Compound  Space group  System  Method  Formation enthalpy [eV per atom]
Hf₂B  No. 140  -  r²SCAN  -0.34
Al₂Sn₂O₅  No. 14  -  r2SCAN+rVV10  -2.47
Sc3NbN4  P-3m1  -  r²SCAN  -1.85
RuCu₃Si₃  No. 12  -  r²SCAN  -0.20
KLaAg₆Sc₃SbO₁₂  No. 149  -  r²SCAN  -2.00
MgMoCo  Ama2  -  r²SCAN  0.08
Nb2CoC2  I4/mmm  -  r²SCAN  -0.49
MnSnVO6  P21/c  -  r2SCAN+U+rVV10  -2.08
ZrNO₄  No. 2  -  r2SCAN+rVV10  -1.95
U₂TiC₂  No. 139  -  r²SCAN  -0.19
Ca₇La₂Sm₂O₉  No. 139  -  r²SCAN  -2.84
Si₂Sb₂Te  No. 164  no spin  r2SCAN+rVV10  0.03